{"compound": "ScInAl2O6", "space_group": "P21/m", "method": "r2SCAN", "ΔEf [eV/atom]": -3.06}
{"compound": "Ho2Sc3Se6", "space_group": "C2/m", "method": "r2SCAN", "remark": "4f levels left out", "theoretical energy gap [eV]": 0.00}
{"compound": "CsAg2I3", "space_group": "Pnma", "method": "r2SCAN", "bulk modulus K [GPa]": 10}
{"compound": "Sc5SiSb4", "space_group": "Cmcm", "method": "r2SCAN", "ΔEf [eV/atom]": -1.01}
{"compound": "Sr3Hg9TeS11", "space_group": "P1", "method": "r²SCAN+rVV10", "ΔEf [eV/atom]": -0.76}
{"compound": "Ba3La4O9", "space_group": "R3", "system": "(01-15) surface", "method": "r2SCAN", "γ_surf [J/m^2]": 0.76}
{"compound": "ordered ScHf0.5Ti0.5Ir2(110) surface", "space_group": "Immm", "method": "PET-MAD, on structures that it relaxed and DFT didn't", "remark": "on the HfTiIr2 side of (110), C next to Hf, Ir, Sc and Ti, O to Hf, Ir and Ti", "MLIP energy of adjacent coadsorbed CO fragments (MLIP-relaxed structures) [eV]": -3.04}
{"compound": "Zr3Ta6PbSnC7", "space_group": "P3m1", "method": "r2SCAN", "remark": "the magnetic order is undecided", "largest atom-resolved magnetic moment [μB]": 0.07, "μ_0M_s [T]": 0.02, "absolute value of the spin polarization at EF [%]": 9}
{"compound": "alpha-LiAlO2", "space_group": "R-3m", "measured": "LiAlO2 (phase not stated): formation enthalpy = -284.5 kcal/mol", "method": "PBE0", "ΔEf [eV/atom]": -2.85}
{"compound": "Nb18N19", "space_group": "Pmm2", "method": "r2SCAN", "V/N [Å³ per atom]": 11.0}
{"compound": "K2NaAs", "space_group": "Cmcm", "method": "HSE06", "theoretical minimum direct energy gap [eV]": 0.68, "theoretical band gap including spin-orbit coupling [eV]": 0.60, "volumetric mass density [g/cm^3]": 2.13, "energy above the convex hull of competing phases [meV/atom]": 47}
{"compound": "LiGaZrSn2Ta2O13", "space_group": "P21", "method": "derived from the study of a defect (r²SCAN, against HSE06's band edges), and from the study of self-trapping (r²SCAN, with the carrier's self-interaction removed)", "hole-to-proton replacement energy [eV]": -2.37}
{"compound": "tetragonal Mn2Sb", "space_group": "P4/nmm", "method": "r2SCAN", "Young's modulus E [GPa]": 50}
{"compound": "Ba7Sb2Te4", "space_group": "P1", "method": "r²SCAN+rVV10", "magnetization M [Bohr magnetons per atom]": 0.00}
{"compound": "Ni3CoO4", "space_group": "Pm-3m", "method": "r²SCAN+U", "magnetization M [Bohr magnetons per atom]": 0.00}
{"compound": "Zr4Mn3Fe3Si2", "space_group": "P-6m2", "method": "r2SCAN", "V/N [Å³ per atom]": 15.1}
{"compound": "BeF2", "space_group": "P-1", "method": "r²SCAN+rVV10", "magnetization M [Bohr magnetons per atom]": 0.00}
{"compound": "Pd3As", "space_group": "P42/n", "method": "HSE06", "V/N [Å³ per atom]": 15.2}
{"compound": "LiAg3Ta4O12(120) surface", "space_group": "Pm", "method": "r2SCAN", "γ_surf [J/m^2]": 1.04}
{"compound": "Cu13BeO", "space_group": "P-3m1", "system": "(0001) surface", "method": "r2SCAN", "γ_surf [J/m^2]": 0.09}
{"compound": "ZnSi2CN2", "space_group": "P63mc", "method": "a fit to the RPA's screening (on r²SCAN's bands)", "inverse screening radius [Å⁻¹]": 1.44}
{"compound": "CuGa2PN4(110) surface", "space_group": "Pmn21", "method": "r2SCAN", "γ_surf [J/m^2]": 1.43}
{"compound": "Be4TeO7", "space_group": "F-43m", "method": "HSE06", "theoretical energy gap [eV]": 3.53}
{"compound": "RhTaO4", "space_group": "I41md", "method": "r²SCAN+rVV10", "volumetric mass density [g/cm^3]": 8.64, "energy above the convex hull of competing phases [meV/atom]": 12, "cohesion energy [eV/atom]": 6.49}
{"compound": "Nb32Ge15B", "space_group": "Cm", "method": "PBEsol", "magnetization M [Bohr magnetons per atom]": 0.00}
{"compound": "FeCo2Pt6(0001) surface", "space_group": "P-31m", "method": "r2SCAN", "work function [eV]": 4.99}
{"compound": "Ba2CeN2", "space_group": "R-3m", "method": "r²SCAN+U", "volumetric mass density [g/cm^3]": 5.56, "electronic density of states at the Fermi level N(EF) [per eV per atom]": 0.47}
{"compound": "NiZr2Te4", "space_group": "Pm", "system": "no spin", "method": "r2SCAN", "ΔEf [eV/atom]": -0.93}
{"compound": "Pb3InTe4", "space_group": "Pm-3m", "method": "r2SCAN", "bulk modulus K [GPa]": 42}
{"compound": "Cu9Mg2GaSn4Te16", "space_group": "P2", "system": "H interstitial (H_i)", "method": "r²SCAN+rVV10", "binding energy of a single interstitial H atom [eV]": -0.81, "relaxation volume of one H interstitial [Å^3]": 14.3, "change in total magnetic moment of the cell on adding one H atom [μB]": 0.00}
{"compound": "CeHfSi2O8", "space_group": "I-4m2", "method": "r2SCAN", "elastic shear modulus [GPa]": 83, "Young's modulus E [GPa]": 220}
{"compound": "Mg2TiO4", "space_group": "Pnma", "system": "ion: H, by: interstitial, directions: 1", "method": "a learned potential (on structures that it relaxed and DFT didn't)", "MLIP migration barrier of interstitial H along the lowest-energy path [eV]": 0.64}